Calculated properties

We ran HSE06 on Pb-for-Te substitution in a freestanding 2H-phase MoTe2 monolayer (remark: not checked against measurements) and found that its formation energy in the neutral charge state with fcc Pb and solid Te as references is 2.06 eV.

We ran HSE06 on a gallium substitutional on tin adjacent to a niobium substitutional on tin in rutile SnO2 (charge +1, spin 1/2, about Cs symmetry, nucleus: O with 1 Ga at 1.96 Å and 2 Sn at 2.09 to 2.10 Å, 2.78 Å from the atom with the most spin, mean of 2 alike) and found that its isotropic ¹⁷O hyperfine constant A_iso is -3.47 MHz, its anisotropic part b of the ¹⁷O hyperfine interaction (A∥ = a_iso + 2b) is -4.87 MHz, its ¹⁷O quadrupolar coupling constant CQ is 6.76 MHz, its electric field gradient asymmetry parameter is 0.23, its spin density integrated over the atom's Voronoi cell is 0.025 electrons and its PAW-sphere s spin population of the atom is 0.001 electrons.